Si, Al_Si–Co_i center, charge 0, C3v symmetry by PBEsol at r2SCAN's lattice (remark: further local modes may be missing) → average Al–Si bond length (4 bonds of the defect Al, 64-site supercell) 2.443 Å